Simulation summary

Within PBEsol, hexagonal LiO (biaxial ε∥ = -4.5%, (10-10) plane) is found to have an average electron effective mass of 1.00 m0.